Calculated properties

HSE06 predicts that Te replacing P (Te_P) in Ca1 Fe1 P2 Ru1 [I-4m2] (1/10 substitution) has an energy of substitution of 2.03 eV.